First-principles data

ordered NaIn₀.₇₅Al₀.₂₅S₂ (space group R-3m) by r2SCAN + SOC => valence-band spin splitting Δv 0.00 meV, valence-band spin-splitting coefficient α 0.00 eV Å, spin-orbit-induced spin splitting in the conduction band 0.00 meV, conduction-band spin-splitting constant α 0.00 eV Å
Cs₂F₁₂In₃K (space group R-3m) by r2SCAN + SOC => valence-band spin splitting Δv 0.00 meV, valence-band spin-splitting coefficient α 0.00 eV Å, spin-orbit-induced spin splitting in the conduction band 0.00 meV, conduction-band spin-splitting constant α 0.00 eV Å
orthorhombic barium titanium oxide by r2SCAN + SOC => valence-band spin splitting Δv 2 meV, valence-band spin-splitting coefficient α 0.07 eV Å, spin-orbit-induced spin splitting in the conduction band 0.00 meV
InO₅RhSr₂ (space group Cmc2₁) by r2SCAN + SOC => valence-band spin splitting Δv 0.00 meV, valence-band spin-splitting coefficient α 0.05 eV Å, spin-orbit-induced spin splitting in the conduction band 0.00 meV
Na2CdTiF8 (space group Cmmm) by r2SCAN + SOC => valence-band spin splitting Δv 0.00 meV, valence-band spin-splitting coefficient α 0.00 eV Å, spin-orbit-induced spin splitting in the conduction band 0.00 meV, conduction-band spin-splitting constant α 0.00 eV Å
CsO₄OsRb (space group I-4) by r2SCAN + SOC => valence-band spin splitting Δv 25 meV, spin-orbit-induced spin splitting in the conduction band 58 meV, conduction-band spin-splitting constant α 0.18 eV Å
C₅H₉N₂O₈Y (space group C222₁) by r2SCAN + SOC => valence-band spin splitting Δv 6 meV, spin-orbit-induced spin splitting in the conduction band 0.00 meV
AsBiO₅Ti (space group P-1) by r2SCAN + SOC => valence-band spin splitting Δv 0.00 meV, valence-band spin-splitting coefficient α 0.00 eV Å, spin-orbit-induced spin splitting in the conduction band 0.00 meV, conduction-band spin-splitting constant α 0.00 eV Å
powellite (calcium molybdenum oxide) by r2SCAN + SOC => valence-band spin splitting Δv 0.00 meV, valence-band spin-splitting coefficient α 0.00 eV Å, spin-orbit-induced spin splitting in the conduction band 0.00 meV, conduction-band spin-splitting constant α 0.00 eV Å
BrClF₂Rb₄ (space group Imma) by r2SCAN + SOC => valence-band spin splitting Δv 0.00 meV, valence-band spin-splitting coefficient α 0.00 eV Å, spin-orbit-induced spin splitting in the conduction band 0.00 meV, conduction-band spin-splitting constant α 0.00 eV Å
Ba2La2O5 (space group Pnma) by r2SCAN + SOC => valence-band spin splitting Δv 0.00 meV, valence-band spin-splitting coefficient α 0.00 eV Å, spin-orbit-induced spin splitting in the conduction band 0.00 meV, conduction-band spin-splitting constant α 0.00 eV Å
Ac₃O₈Rb₃Zr (space group R-3m) by r2SCAN + SOC => valence-band spin splitting Δv 0.00 meV, valence-band spin-splitting coefficient α 0.00 eV Å, spin-orbit-induced spin splitting in the conduction band 0.00 meV, conduction-band spin-splitting constant α 0.00 eV Å
BLiO₆Si₂ (space group Ibam) by r2SCAN + SOC => valence-band spin splitting Δv 0.00 meV, valence-band spin-splitting coefficient α 0.00 eV Å, spin-orbit-induced spin splitting in the conduction band 0.00 meV, conduction-band spin-splitting constant α 0.00 eV Å
Ca2PO3N (space group Pnma) by r2SCAN + SOC => valence-band spin splitting Δv 0.00 meV, valence-band spin-splitting coefficient α 0.00 eV Å, spin-orbit-induced spin splitting in the conduction band 0.00 meV, conduction-band spin-splitting constant α 0.00 eV Å
NaZnAsO4 (space group P63) by r2SCAN + SOC => valence-band spin splitting Δv 8 meV, valence-band spin-splitting coefficient α 0.08 eV Å, spin-orbit-induced spin splitting in the conduction band 0.00 meV
CdAtBr (space group P21/m) by r2SCAN + SOC => valence-band spin splitting Δv 0.00 meV, valence-band spin-splitting coefficient α 0.00 eV Å, spin-orbit-induced spin splitting in the conduction band 0.00 meV, conduction-band spin-splitting constant α 0.00 eV Å
Sr6N3BrF2 (space group P-3m1) by r2SCAN + SOC => valence-band spin splitting Δv 0.00 meV, valence-band spin-splitting coefficient α 0.00 eV Å, spin-orbit-induced spin splitting in the conduction band 0.00 meV, conduction-band spin-splitting constant α 0.00 eV Å
C₂₀H₁₂Cl₂N₂ (space group P-1) by r2SCAN + SOC => valence-band spin splitting Δv 0.00 meV, valence-band spin-splitting coefficient α 0.00 eV Å, spin-orbit-induced spin splitting in the conduction band 0.00 meV, conduction-band spin-splitting constant α 0.00 eV Å
C₂H₄CdCl₂N₄ (space group P2₁/c) by r2SCAN + SOC => valence-band spin splitting Δv 0.00 meV, valence-band spin-splitting coefficient α 0.00 eV Å, spin-orbit-induced spin splitting in the conduction band 0.00 meV, conduction-band spin-splitting constant α 0.00 eV Å
CuS₃SrY (space group P2₁/m) by r2SCAN + SOC => valence-band spin splitting Δv 0.00 meV, valence-band spin-splitting coefficient α 0.00 eV Å, spin-orbit-induced spin splitting in the conduction band 0.00 meV, conduction-band spin-splitting constant α 0.00 eV Å
hydronium nitrate (space group Pna2₁) by r2SCAN + SOC => valence-band spin splitting Δv 0.00 meV, spin-orbit-induced spin splitting in the conduction band 0.00 meV
BaO₁₄Sr₄U₃ (space group Cmce) by r2SCAN + SOC => valence-band spin splitting Δv 0.00 meV, valence-band spin-splitting coefficient α 0.00 eV Å, spin-orbit-induced spin splitting in the conduction band 0.00 meV, conduction-band spin-splitting constant α 0.00 eV Å
C₆H₁₀N₄O₄ (space group P-1) by r2SCAN + SOC => valence-band spin splitting Δv 0.00 meV, valence-band spin-splitting coefficient α 0.00 eV Å, spin-orbit-induced spin splitting in the conduction band 0.00 meV, conduction-band spin-splitting constant α 0.00 eV Å